Computed values

[PBEsol] CInNbV (space group P3̄m1, no. 164): elastic constant C33 = 277.1 GPa, elastic constant C44 = 111.1 GPa, Voigt-Reuss-Hill Poisson ratio ν_VRH = 0.242, speed of sound (longitudinal, polycrystalline) = 6.183 km s⁻¹, isotropic aggregate V_S = 3.609 km s⁻¹, elastic Debye temperature θ_D = 491.0 K
[r2SCAN] baddeleyite-type titanium(IV) oxide, +2% axial strain in the [010] direction: theoretical minimum direct band gap = 2.669 eV; vs observed: unstrained TiO2 (anatase, I41/amd): smallest direct gap = 3.5 eV
[SCAN+rVV10] AlInO₃ (space group R3c, no. 161), (0001)-plane biaxial strain: -1.5%: conduction-band effective mass = 0.32 m_e
[PET-MAD-S 1.6+D3(BJ) (machine-learned potential)] BeCaP₂Se₃Te₃ (space group P1, no. 1): lowest optical phonon frequency at Γ (imaginary shown as negative) = 53.02 1/cm
[HSE06] β-NaFeO2-type magnesium silicon nitride, pressurized to 2 GPa: maximum first-shell bond length around magnesium = 2.110 Å, dilatation ΔV/V = -1.026 %
[PBEsol] HgPb₃S₆Sn₂ (space group C2/m, no. 12): heat of formation = -0.44 eV/atom
[SevenNet-0 (machine-learned potential)] Ag₂Cl₄Zn (space group Fmm2, no. 42) (remark: doubtful: it relaxed to a cell whose proportions differ from the given one's by over 8%): energy relative to the I4̄ ordering = -10.78 meV per atom
[EAM (force field)] Ag₄Au₅Pd (space group P2/m, no. 10): mean atomic volume = 16.6 Å^3/atom